Crystal  Space group  Method  Theoretical least direct gap [eV]
Al5Si4C4N5  Cmc21, No. 36  HSE  3.93